Relaxed structures from a DFT study of a Ge vacancy near the interface of HfO2/SiO2 on Si0.5Ge0.5(001) strained to Si

They can include metastable forms and reference structures, such as a clean host or a free molecule. Learned potentials proposed many of the starting structures, and made any amorphous part.

A periodic cell (Ge39H4Hf33O130Si82, charge +1, net moment 1 μB), relaxed in r2SCAN:
288
Lattice="10.8885 0 0 0 10.8885 0 1.0953 -0.3708 38.3968" pbc="T T T"
O 2.858 2.692 0.045
O 8.327 8.068 0.099
Si 9.471 9.221 0.149
Si 4.043 3.808 0.17
Si 1.98 7.007 0.234
Si 1.596 1.691 0.272
Si 4.051 9.396 0.268
Si 7.486 1.757 0.43
Si 7.219 6.913 0.355
Si 9.124 3.567 0.462
Si 2.832 0.043 1.537
Si 0.212 8.053 1.464
Si 8.472 -0.012 1.59
Si 5.65 2.692 1.573
Si 3.021 5.433 1.592
Ge 5.613 8.169 1.571
Ge 0.075 2.738 1.705
Si 8.308 5.353 1.718
Si 4.26 1.325 2.949
Ge 1.542 9.456 2.922
Ge 1.559 4.137 3.004
Si 9.771 6.734 2.966
Ge 7.025 9.544 2.979
Ge 9.748 1.258 3.133
Ge 6.93 4.024 3.105
Ge 4.312 6.78 3.051
Si 8.391 8.108 4.343
Si 5.59 -0.039 4.395
Si 2.92 2.688 4.354
Si 2.925 8.159 4.415
Si 8.358 2.664 4.481
Si 0.174 5.426 4.451
Ge 5.627 5.426 4.543
Ge 0.25 10.779 4.501
Ge 6.992 1.267 5.831
Si 9.726 4.037 5.838
Ge 1.582 6.766 5.817
Ge 9.68 9.434 5.844
Si 4.283 9.486 5.829
Ge 1.612 1.351 5.85
Ge 4.199 4.025 5.853
Ge 7.067 6.813 5.872
Si 2.957 -0.041 7.243
Si 11.053 2.67 7.249
Ge 5.634 2.673 7.254
Si 2.916 5.428 7.286
Si 8.393 5.383 7.258
Si 5.627 8.133 7.267
Ge 11.075 8.091 7.282
Si 8.357 10.809 7.281
Si 9.698 1.302 8.641
Ge 1.551 4.038 8.645
Ge 1.577 9.498 8.65
Ge 4.278 1.314 8.685
Ge 7.02 4.04 8.678
Si 4.317 6.737 8.668
Ge 9.687 6.741 8.717
Ge 7.027 9.43 8.722
Si 11.01 -0.082 10.025
Si 2.967 8.117 10.018
Ge 5.706 0.008 10.138
Si 8.345 2.624 10.076
Si 2.962 2.741 10.068
Si 5.635 5.359 10.111
Ge 11.068 5.377 10.14
Si 8.347 8.04 10.218
Ge 1.586 1.275 11.293
Ge 4.33 9.447 11.448
Si 4.346 4.002 11.533
Ge 9.638 3.99 11.511
Ge 1.589 6.827 11.456
Si 9.665 9.511 11.51
Ge 6.982 1.431 11.661
Ge 7.043 6.534 11.669
Si 2.981 0.028 12.726
Ge 11.096 2.558 12.76
Si 2.972 5.438 12.797
Si 11.062 8.168 12.837
Si 8.319 -0.064 12.997
Ge 5.704 8.1 12.957
Si 5.719 2.901 13.161
Si 8.386 5.101 13.261
Ge 1.596 4.03 14.037
Ge 1.577 9.611 14.077
Si 4.3 1.301 14.197
Si 9.785 6.779 14.205
Ge 9.676 1.355 14.329
Ge 4.116 6.886 14.335
Ge 7.019 9.454 14.531
Si 8.731 3.367 15.291
Si 2.676 2.473 15.408
Si 11.082 5.29 15.416
Si 0.505 0.233 15.575
Si 5.757 5.732 15.623
Si 3.226 8.805 15.604
Si 5.064 10.418 15.582
Si 8.269 7.731 15.748
O 7.122 6.539 15.915
O 1.571 1.397 15.966
O 9.968 4.192 15.995
H 0.989 5.902 16.502
O 7.81 2.858 16.559
O 3.11 3.308 16.732
H 5.321 -0.025 16.981
O 5.199 5.271 17.047
O 11.164 10.282 16.956
O 2.453 8.678 17.058
O 8.838 8.008 17.261
Si 1.242 9.378 17.921
Si 7.781 2.806 18.209
Si 2.569 3.382 18.263
O 1.035 3.944 18.32
O 10.03 5.901 18.269
Si 5.255 4.654 18.547
Si 9.751 7.474 18.514
O 11.172 8.245 18.547
O 6.349 3.479 18.562
O 9.198 3.455 18.694
O 2.696 1.9 18.871
Si 10.476 4.466 18.905
O 7.593 1.381 18.956
O 3.729 4.294 18.97
O 1.936 10.267 19.067
O 5.875 5.696 19.616
Si 2.069 0.794 19.858
O 8.97 7.726 19.932
O 0.578 1.346 20.199
O 6.693 10.098 20.186
Si 7.547 0.597 20.395
O 10.698 4.706 20.473
O 9.131 0.323 20.696
Si 6.397 5.258 21.107
O 2.949 0.621 21.186
Si 10.38 1.088 21.346
O 7.847 4.6 21.327
Si 9.211 8.032 21.518
Hf 6.035 8.858 21.558
O 5.308 4.208 21.729
O 7.032 1.303 21.762
O 6.413 6.722 21.821
O 10.406 8.982 21.822
O 3.286 5.807 21.95
Hf 9.722 4.51 22.12
O 10.033 2.47 22.19
O 4.194 8.28 22.184
O 7.881 8.642 22.334
O 9.34 6.631 22.382
O 1.589 7.749 22.419
O 2.866 3.196 22.46
Si 3.911 4.413 22.489
O 11.014 0.315 22.624
Si 3.05 7.234 22.658
O 5.438 10.326 22.812
Hf 3.157 1.085 23.096
O 11.307 4.864 23.421
Hf 0.714 9.273 23.392
Hf 7.598 6.692 23.641
O 2.601 10 23.568
Hf 6.605 0.933 23.713
O 4.925 2.009 23.835
O 1.585 1.862 24.005
O 3.861 4.646 24.144
O 6.49 5.056 24.11
O 8.413 2.029 24.236
O 8.877 4.907 24.237
Hf 10.443 1.579 24.252
O 3.374 7.251 24.33
O 5.909 7.664 24.361
Hf 4.479 9.245 24.389
Hf 1.859 3.877 24.457
O 11.487 7.871 24.929
Hf 10.449 6.076 25.02
O 10.664 10.644 25.023
O 8.759 7.498 25.085
O 6.254 10.231 25.115
O 3.733 0.393 25.321
Hf 7.516 3.648 25.303
Hf 5.061 5.968 25.283
O 11.013 3.121 25.546
O 1.403 5.527 25.745
O 6.603 1.727 25.786
Hf 4.57 2.239 25.993
O 2.737 3.047 26.173
O 5.606 4.056 26.225
Hf 2.181 7.364 26.288
O 3.743 8.827 26.292
O 6.73 6.306 26.622
O 3.778 6.073 26.8
O 8.634 9.802 26.798
O 9.817 6.033 26.9
Hf 6.854 -0.199 26.992
O 1.483 0.814 27.139
Hf 8.325 7.623 27.08
Hf 10.552 10.454 27.074
O 8.015 3.787 27.197
O 1.308 9.154 27.153
Hf 3.05 10.515 27.184
O 9.948 1.487 27.311
Hf 0.963 2.753 27.44
O 4.717 0.931 27.622
O 6.514 8.876 27.831
Hf 6.535 4.949 28.191
O 9.997 7.978 28.318
O 7.282 1.168 28.447
O 1.961 6.937 28.355
O 10.41 3.942 28.495
O 2.267 3.827 28.604
Hf 8.898 2.52 28.663
O 4.932 3.705 28.759
Hf 3.402 5.513 28.783
O 8.053 6.198 28.849
Hf 9.985 5.885 29.041
O 5.248 6.433 29.133
O 2.807 9.75 29.146
O 10.655 10.366 29.162
Hf 0.862 8.541 29.267
Hf 5.625 1.903 29.492
O 0.952 1.902 29.647
O 7.325 3.489 29.701
Hf 5.793 8.377 29.669
O 5.432 10.526 29.957
O 3.753 1.536 30.185
O 11.093 6.967 30.412
Hf 2.39 3.005 30.485
O 9.295 1.889 30.559
O 2.927 5.15 30.671
O 7.403 8.238 30.66
Hf 3.624 10.39 30.81
Hf 10.928 0.518 30.873
O 9.569 4.671 31.055
O 4.438 8.503 31.184
O 0.96 9.386 31.179
O 5.888 2.511 31.544
Hf 7.96 3.256 31.687
O 1.977 0.878 31.903
O 1.099 3.713 31.955
Si 7.74 8.429 32.228
Si 10.615 4.517 32.268
O 3.549 3.414 32.356
O 7.112 4.933 32.399
Hf 11.194 7.892 32.435
O 9.203 7.872 32.495
O 9.919 0.108 32.572
O 2.427 7.237 32.562
O 7.492 9.976 32.611
Hf 2.551 5.208 32.75
Si 4.865 2.621 32.816
O 7.854 1.73 32.944
O 11.267 5.837 32.923
O 3.242 9.858 33.001
O 6.542 7.606 33.056
Si 8.448 0.263 33.219
O 4.282 1.146 33.199
O 4.761 5.966 33.243
Hf 4.09 7.976 33.249
Si 2.774 0.494 33.29
O 9.821 3.589 33.38
Si 6.411 5.957 33.398
O 5.458 3.327 34.169
O 11.217 8.712 34.255
O 1.952 0.786 34.617
O 2.476 5.201 34.719
O 8.31 0.07 34.847
O 7.211 5.855 34.825
Si 10.023 3.433 35.036
O 3.458 7.622 35.123
O 11.543 2.88 35.416
O 8.83 2.509 35.584
O 9.675 4.91 35.583
O 9.288 7.459 35.59
O 3.518 2.529 35.675
Si 5.145 2.786 35.689
Si 2.487 6.453 35.737
Si 10.791 8.122 35.684
O 6.234 1.563 35.82
Si 1.988 1.944 35.757
Si 8.518 6.046 35.781
Si 7.848 1.239 35.858
O 11.868 6.974 36.054
O 5.473 3.756 36.973
O 10.841 9.181 36.961
O 1.899 1.227 37.219
O 2.912 5.872 37.209
O 7.916 5.933 37.295
O 8.164 0.766 37.369
H 5.759 9.586 37.433
H 10.699 3.632 37.534
O 4.029 7.906 38.25

A periodic cell (Ge39H4Hf33O130Si82, charge +1, net moment 1 μB), relaxed in r2SCAN:
288
Lattice="10.8885 0 0 0 10.8885 0 1.0953 -0.3708 38.3968" pbc="T T T"
O 2.853 2.756 0.027
Si 4.042 3.869 0.141
O 8.321 8.13 0.071
Si 9.47 9.277 0.117
Si 1.976 7.055 0.217
Si 4.042 9.448 0.209
Si 1.598 1.746 0.252
Si 7.221 6.966 0.324
Si 7.491 1.813 0.406
Si 9.125 3.629 0.417
Si 0.21 8.113 1.434
Si 2.839 0.1 1.493
Si 5.655 2.758 1.539
Ge 5.612 8.233 1.516
Si 8.481 0.05 1.562
Si 3.029 5.493 1.572
Ge 0.074 2.809 1.666
Si 8.315 5.414 1.678
Si 4.26 1.392 2.899
Si 9.765 6.798 2.926
Ge 1.541 9.524 2.872
Ge 7.019 9.608 2.927
Ge 1.553 4.205 2.964
Ge 4.32 6.855 3.006
Ge 9.752 1.333 3.092
Ge 6.93 4.101 3.06
Si 5.589 0.031 4.337
Si 2.914 2.751 4.301
Si 8.383 8.177 4.295
Si 8.362 2.746 4.432
Si 0.171 5.496 4.405
Si 2.93 8.237 4.362
Ge 0.26 -0.034 4.452
Ge 5.63 5.5 4.503
Ge 1.581 6.848 5.745
Ge 1.621 1.417 5.805
Ge 6.983 1.352 5.752
Ge 4.18 4.102 5.788
Si 9.732 4.108 5.795
Ge 7.059 6.896 5.829
Ge 9.677 9.518 5.775
Si 4.275 9.572 5.775
Si 2.958 0.032 7.212
Si 8.359 0.029 7.194
Ge 5.599 2.728 7.176
Si 11.074 2.737 7.198
Si 2.9 5.512 7.22
Si 8.397 5.465 7.194
Ge 0.213 8.195 7.203
Si 5.606 8.226 7.207
Si 9.717 1.37 8.577
Ge 1.567 4.108 8.597
Ge 6.985 4.103 8.554
Si 4.267 6.845 8.6
Ge 9.728 6.839 8.605
Ge 1.579 9.579 8.626
Ge 7.008 9.565 8.611
Ge 4.267 1.392 8.66
Si 8.366 2.746 9.944
Si 11.007 -0.01 10.008
Si 5.629 5.469 9.965
Si 2.929 8.184 10.027
Si 8.368 8.186 10.026
Ge 5.69 0.066 10.103
Si 2.964 2.828 10.059
Ge 11.053 5.444 10.057
Ge 1.504 1.426 11.288
Ge 9.365 4.335 11.4
Ge 7.221 6.568 11.365
Ge 4.358 9.475 11.447
Ge 7.075 1.486 11.518
Si 4.359 4.176 11.467
Ge 1.531 6.856 11.457
Si 9.662 9.526 11.463
Si 2.939 0.108 12.716
Ge 10.901 2.8 12.71
Si 2.979 5.541 12.828
Si 8.348 -0.007 12.919
Si 5.851 3.011 12.945
Ge 5.833 8.014 12.917
Si 10.847 8.027 12.866
Ge 1.527 4.121 14.007
Ge 1.524 9.534 14.018
Si 4.357 1.454 14.158
Ge 9.723 1.347 14.29
Si 7.397 4.585 14.297
Si 9.302 6.504 14.258
Ge 4.245 6.856 14.397
Ge 7.061 9.529 14.45
Si 2.651 2.547 15.352
Si 10.884 5.225 15.403
Si 0.552 0.188 15.504
Si 8.751 3.092 15.548
Si 3.251 8.81 15.486
Si 5.066 10.478 15.457
Si 5.922 5.823 15.723
O 1.655 1.342 15.825
Si 8.182 7.856 15.875
O 10.014 3.996 16.113
O 6.834 7.044 16.325
H 0.739 6.043 16.39
O 3.024 3.346 16.71
O 7.986 2.402 16.802
H 5.34 -0.028 16.872
O 11.236 10.295 16.929
O 5.254 5.156 17.032
O 2.526 8.701 16.976
O 8.98 8.117 17.281
Si 1.326 9.375 17.871
Si 2.568 3.389 18.267
O 10.029 5.912 18.307
Si 7.84 2.696 18.392
O 1.049 3.981 18.375
Si 5.307 4.588 18.537
Si 9.837 7.506 18.534
O 11.286 8.228 18.531
O 6.4 3.405 18.577
O 9.214 3.464 18.827
O 2.674 1.896 18.85
O 3.775 4.241 18.963
Si 10.491 4.489 18.968
O 2.019 10.25 19.034
O 7.631 1.329 19.189
O 5.921 5.619 19.626
Si 2.097 0.768 19.843
O 9.065 7.757 19.959
O 0.583 1.263 20.193
O 6.718 10.021 20.292
O 10.737 4.742 20.532
Si 7.593 0.488 20.56
O 9.175 0.199 20.838
Si 6.415 5.192 21.125
O 2.974 0.613 21.181
Si 10.438 1.018 21.389
O 7.862 4.533 21.374
Si 9.24 7.995 21.562
Hf 6.035 8.78 21.639
O 5.315 4.152 21.75
O 6.424 6.656 21.841
O 7.085 1.218 21.904
O 10.409 8.954 21.933
O 3.289 5.757 21.985
O 10.075 2.411 22.215
Hf 9.743 4.458 22.153
O 4.18 8.228 22.199
O 9.358 6.575 22.397
O 7.897 8.567 22.385
O 2.876 3.148 22.486
Si 3.923 4.363 22.512
O 1.585 7.691 22.48
O 11.134 0.289 22.66
Si 3.05 7.182 22.694
O 5.437 10.273 22.882
Hf 3.175 1.04 23.103
O 11.324 4.812 23.46
Hf 0.741 9.236 23.456
O 2.635 9.957 23.601
Hf 7.622 6.638 23.66
Hf 6.615 0.86 23.814
O 4.934 1.956 23.882
O 1.633 1.822 24.071
O 6.506 5.007 24.138
O 3.881 4.595 24.17
Hf 10.478 1.545 24.278
O 8.445 1.984 24.299
O 8.896 4.865 24.265
O 3.388 7.206 24.368
O 5.919 7.62 24.358
Hf 4.482 9.2 24.443
Hf 1.883 3.836 24.493
O 11.502 7.83 24.989
Hf 10.47 6.033 25.05
O 8.775 7.456 25.105
O 10.674 10.606 25.05
O 6.263 10.162 25.19
Hf 7.539 3.604 25.327
Hf 5.077 5.926 25.301
O 3.754 0.341 25.374
O 11.031 3.08 25.577
O 6.617 1.679 25.84
O 1.419 5.483 25.784
Hf 4.578 2.204 26.024
O 2.754 3.018 26.221
O 5.626 4.015 26.253
Hf 2.197 7.321 26.329
O 3.756 8.778 26.346
O 6.739 6.278 26.637
O 3.799 6.026 26.828
O 8.645 9.771 26.832
O 9.828 5.994 26.925
Hf 6.865 -0.238 27.053
Hf 8.339 7.59 27.097
Hf 10.563 10.422 27.104
O 1.493 0.78 27.167
O 8.033 3.758 27.22
O 1.322 9.125 27.186
Hf 3.061 10.481 27.218
O 9.961 1.454 27.345
Hf 0.977 2.72 27.471
O 4.727 0.906 27.665
O 6.533 8.827 27.865
Hf 6.547 4.92 28.204
O 10.015 7.947 28.333
O 1.98 6.904 28.389
O 7.3 1.138 28.494
O 10.426 3.914 28.52
O 2.275 3.797 28.639
Hf 8.913 2.496 28.686
O 4.939 3.681 28.779
Hf 3.42 5.475 28.808
O 8.062 6.174 28.864
Hf 9.994 5.857 29.061
O 5.264 6.398 29.162
O 2.81 9.721 29.181
O 10.657 10.336 29.19
Hf 0.873 8.515 29.29
Hf 5.633 1.884 29.508
O 0.961 1.869 29.667
O 7.333 3.468 29.716
Hf 5.807 8.337 29.695
O 5.445 10.489 29.971
O 3.767 1.51 30.214
O 11.101 6.943 30.434
Hf 2.395 2.972 30.512
O 9.308 1.878 30.587
O 2.942 5.121 30.699
O 7.422 8.213 30.679
Hf 3.643 10.365 30.829
Hf 10.934 0.493 30.896
O 9.57 4.665 31.054
O 4.445 8.473 31.203
O 0.959 9.365 31.202
O 5.889 2.503 31.554
Hf 7.963 3.241 31.7
O 1.984 0.861 31.92
O 1.094 3.693 31.966
Si 7.746 8.411 32.248
Si 10.613 4.505 32.267
O 3.538 3.385 32.387
O 7.114 4.926 32.394
Hf 11.196 7.87 32.443
O 9.205 7.85 32.527
O 9.918 0.095 32.595
O 2.427 7.218 32.576
O 7.494 9.957 32.627
Si 4.868 2.605 32.824
Hf 2.547 5.189 32.763
O 11.267 5.815 32.938
O 7.843 1.714 32.955
O 3.254 9.842 33.015
O 6.536 7.593 33.065
Si 8.443 0.25 33.231
O 4.297 1.128 33.218
Si 2.787 0.478 33.303
O 4.76 5.946 33.256
Hf 4.095 7.956 33.257
O 9.802 3.58 33.37
Si 6.409 5.942 33.397
O 5.47 3.328 34.163
O 11.236 8.719 34.248
O 1.961 0.78 34.625
O 2.468 5.198 34.735
O 7.218 5.846 34.82
O 8.297 0.067 34.86
Si 10.016 3.435 35.023
O 3.458 7.62 35.133
O 11.537 2.882 35.392
O 8.821 2.518 35.582
O 9.681 4.917 35.567
O 9.296 7.47 35.576
Si 1.987 1.958 35.741
O 3.516 2.547 35.663
Si 5.142 2.804 35.681
Si 2.48 6.457 35.74
Si 10.797 8.138 35.673
O 6.224 1.577 35.834
Si 8.528 6.056 35.762
Si 7.837 1.249 35.855
O 11.866 6.989 36.065
O 5.472 3.799 36.944
O 10.843 9.221 36.929
O 1.895 1.258 37.21
O 2.907 5.884 37.214
O 7.925 5.958 37.277
O 8.158 0.784 37.368
H 5.736 9.629 37.364
H 10.705 3.699 37.494
O 4.017 7.954 38.215

A periodic cell (Ge39H4Hf33O130Si82, charge +2), relaxed in r2SCAN:
288
Lattice="10.8885 0 0 0 10.8885 0 1.0953 -0.3708 38.3968" pbc="T T T"
O 2.861 2.685 0.062
O 8.335 8.058 0.117
Si 9.474 9.215 0.135
Si 4.044 3.804 0.155
Si 1.983 6.996 0.215
Si 4.058 9.39 0.247
Si 1.596 1.684 0.257
Si 7.224 6.902 0.341
Si 7.489 1.75 0.411
Si 9.132 3.562 0.447
Si 2.838 0.034 1.527
Si 0.218 8.046 1.457
Si 5.654 2.684 1.563
Si 3.02 5.423 1.588
Ge 5.619 8.164 1.561
Si 8.472 10.869 1.583
Ge 0.076 2.731 1.702
Si 8.313 5.341 1.713
Si 4.266 1.317 2.934
Ge 1.546 9.448 2.906
Ge 1.563 4.127 2.994
Si 9.777 6.725 2.95
Ge 4.314 6.775 3.031
Ge 7.029 9.534 2.967
Ge 9.749 1.249 3.12
Ge 6.931 4.013 3.09
Si 2.924 2.676 4.349
Si 8.396 8.096 4.335
Si 0.173 5.414 4.444
Si 2.927 8.152 4.413
Si 5.594 10.841 4.384
Si 8.358 2.656 4.479
Ge 5.625 5.417 4.535
Ge 0.254 10.769 4.496
Ge 1.618 1.337 5.839
Ge 6.996 1.251 5.818
Ge 4.201 4.017 5.843
Si 9.73 4.025 5.827
Ge 1.584 6.751 5.802
Ge 9.688 9.418 5.831
Si 4.29 9.478 5.816
Ge 7.071 6.796 5.854
Si 2.962 -0.055 7.238
Ge 5.641 2.664 7.249
Si 11.057 2.656 7.238
Si 8.396 5.37 7.25
Si 2.91 5.417 7.291
Si 5.629 8.114 7.252
Ge 11.082 8.078 7.283
Si 8.362 10.793 7.276
Si 9.709 1.284 8.626
Ge 1.544 4.022 8.64
Ge 1.588 9.483 8.646
Ge 4.282 1.304 8.669
Ge 7.029 4.028 8.667
Si 4.318 6.73 8.658
Ge 9.694 6.723 8.705
Ge 7.032 9.398 8.698
Si 11.02 -0.097 10.02
Si 2.968 8.101 10.026
Ge 5.709 -0.026 10.112
Si 8.355 2.6 10.059
Si 2.965 2.731 10.064
Si 5.637 5.352 10.093
Ge 11.057 5.355 10.157
Si 8.354 8.022 10.215
Ge 1.597 1.262 11.285
Ge 4.336 9.438 11.445
Si 4.366 3.981 11.51
Ge 9.62 3.965 11.519
Ge 1.591 6.804 11.461
Si 9.683 9.488 11.502
Ge 6.989 1.385 11.61
Ge 7.05 6.51 11.654
Si 2.995 0.033 12.737
Ge 11.112 2.547 12.761
Si 2.983 5.402 12.789
Ge 5.736 8.104 12.945
Si 11.051 8.133 12.852
Si 8.341 -0.072 12.977
Si 5.791 2.89 13.087
Si 8.316 5.015 13.282
Ge 1.597 4.026 14.043
Ge 1.57 9.606 14.068
Si 4.337 1.332 14.174
Si 9.736 6.735 14.194
Ge 9.697 1.338 14.325
Ge 4.101 6.92 14.295
Ge 7.042 9.468 14.518
Si 8.751 3.332 15.304
Si 2.7 2.482 15.419
Si 11.071 5.284 15.418
Si 0.525 0.224 15.582
Si 3.226 8.836 15.597
Si 5.08 10.437 15.564
Si 5.65 5.998 15.797
Si 8.295 7.766 15.769
O 1.61 1.38 15.945
O 9.979 4.171 15.999
O 7.101 6.62 16.018
O 7.82 2.81 16.546
H 0.982 5.919 16.486
O 3.109 3.323 16.745
H 5.347 -0.026 16.967
O 11.19 10.281 16.963
O 2.478 8.689 17.055
O 5.067 5.445 17.151
O 8.889 8.058 17.259
Si 1.266 9.378 17.936
Si 7.749 2.829 18.201
O 10.027 5.913 18.246
Si 2.545 3.378 18.277
O 1.011 3.94 18.309
O 6.315 3.546 18.445
Si 9.774 7.487 18.523
Si 5.205 4.691 18.598
O 11.207 8.236 18.552
O 9.164 3.485 18.68
O 2.677 1.89 18.858
Si 10.455 4.477 18.903
O 7.524 1.435 18.983
O 3.693 4.284 19.01
O 1.959 10.263 19.079
O 5.857 5.695 19.667
Si 2.071 0.794 19.872
O 8.979 7.734 19.927
O 0.576 1.336 20.203
O 6.679 10.117 20.192
Si 7.524 0.619 20.41
O 10.682 4.721 20.465
O 9.117 0.353 20.67
O 2.957 0.635 21.194
Si 6.397 5.261 21.154
Si 10.367 1.096 21.347
O 7.846 4.597 21.338
Si 9.214 8.042 21.519
Hf 6.034 8.875 21.575
O 7.026 1.315 21.783
O 5.309 4.201 21.757
O 6.419 6.733 21.844
O 10.416 8.988 21.803
O 3.295 5.812 21.955
Hf 9.725 4.52 22.132
O 10.033 2.482 22.186
O 4.194 8.287 22.18
O 7.888 8.659 22.333
O 9.337 6.641 22.381
O 1.59 7.751 22.42
O 2.863 3.202 22.473
Si 3.908 4.418 22.507
O 10.984 0.316 22.628
Si 3.052 7.24 22.66
O 5.431 10.339 22.824
Hf 3.159 1.091 23.112
O 11.309 4.873 23.423
Hf 0.712 9.276 23.391
O 2.594 10.006 23.569
Hf 6.602 0.941 23.734
Hf 7.604 6.709 23.657
O 4.924 2.022 23.851
O 1.578 1.861 24.006
O 6.493 5.071 24.113
O 8.411 2.04 24.24
O 3.857 4.655 24.158
O 8.879 4.919 24.239
Hf 10.437 1.581 24.258
O 3.377 7.261 24.332
O 5.911 7.68 24.369
Hf 4.475 9.254 24.399
Hf 1.855 3.879 24.464
O 11.49 7.874 24.929
Hf 10.452 6.081 25.029
O 10.663 10.646 25.026
O 8.769 7.512 25.095
O 6.252 10.238 25.125
O 3.731 0.398 25.323
Hf 7.517 3.658 25.307
Hf 5.062 5.979 25.287
O 11.01 3.128 25.548
O 6.604 1.734 25.797
O 1.404 5.531 25.751
Hf 4.571 2.248 26.004
O 2.734 3.048 26.176
O 5.607 4.064 26.226
Hf 2.181 7.37 26.291
O 3.742 8.832 26.298
O 6.734 6.309 26.623
O 3.78 6.08 26.803
O 8.632 9.806 26.806
O 9.817 6.034 26.906
Hf 6.851 -0.198 27.002
O 1.48 0.818 27.142
Hf 8.325 7.629 27.088
Hf 10.55 10.458 27.075
O 8.015 3.79 27.201
O 1.305 9.157 27.155
Hf 3.047 10.52 27.188
O 9.946 1.491 27.311
Hf 0.96 2.757 27.44
O 4.717 0.93 27.626
O 6.516 8.871 27.835
Hf 6.534 4.951 28.193
O 9.995 7.979 28.325
O 1.958 6.938 28.357
O 7.283 1.168 28.454
O 10.409 3.943 28.5
O 2.265 3.827 28.605
Hf 8.896 2.522 28.664
O 4.93 3.699 28.753
Hf 3.398 5.514 28.781
O 8.051 6.199 28.854
Hf 9.982 5.885 29.043
O 5.246 6.43 29.136
O 2.803 9.75 29.146
O 10.653 10.368 29.164
Hf 0.86 8.543 29.267
Hf 5.623 1.903 29.491
O 0.95 1.902 29.65
O 7.321 3.489 29.703
Hf 5.794 8.372 29.67
O 5.429 10.517 29.954
O 3.753 1.532 30.19
O 11.091 6.968 30.418
Hf 2.39 3.002 30.483
O 9.292 1.89 30.563
O 2.928 5.15 30.672
O 7.404 8.234 30.663
Hf 3.623 10.386 30.807
Hf 10.926 0.518 30.873
O 9.565 4.67 31.058
O 4.436 8.498 31.187
O 0.96 9.386 31.18
O 5.888 2.506 31.545
Hf 7.958 3.252 31.684
O 1.977 0.877 31.906
O 1.098 3.712 31.954
Si 7.738 8.429 32.23
Si 10.614 4.516 32.266
O 3.548 3.412 32.357
O 7.111 4.93 32.4
Hf 11.19 7.888 32.425
O 9.2 7.873 32.506
O 9.917 0.105 32.573
O 2.424 7.236 32.565
O 7.486 9.976 32.611
Hf 2.548 5.207 32.741
Si 4.863 2.619 32.812
O 11.264 5.835 32.926
O 7.853 1.732 32.954
O 3.245 9.857 33.005
O 6.539 7.606 33.058
Si 8.445 0.261 33.213
O 4.281 1.149 33.212
O 4.758 5.963 33.245
Hf 4.09 7.974 33.242
Si 2.775 0.492 33.289
O 9.824 3.585 33.382
Si 6.407 5.956 33.393
O 5.457 3.328 34.167
O 11.224 8.706 34.254
O 1.952 0.782 34.618
O 2.47 5.192 34.717
O 8.31 0.063 34.845
O 7.209 5.852 34.824
Si 10.024 3.429 35.03
O 3.459 7.617 35.127
O 11.542 2.879 35.423
O 8.835 2.505 35.596
O 9.677 4.904 35.588
O 9.291 7.454 35.599
Si 1.987 1.944 35.748
O 3.519 2.526 35.688
Si 5.144 2.783 35.678
Si 2.486 6.447 35.724
Si 10.796 8.114 35.675
Si 7.848 1.235 35.846
O 6.235 1.564 35.826
Si 8.519 6.041 35.768
O 11.873 6.973 36.069
O 5.471 3.754 36.969
O 10.839 9.179 36.956
O 1.896 1.226 37.217
O 2.914 5.858 37.201
O 7.917 5.926 37.29
O 8.159 0.755 37.364
H 5.762 9.578 37.411
H 10.72 3.642 37.53
O 4.038 7.894 38.253
